{"formula": "ZrHfO4", "sg": "I4_1/a", "case": "neutral interstitial Zr (Zr_i), vs. pure elements, 24 atoms/cell", "xc": "DFT (r2SCAN)", "ΔEf [eV]": 3.74}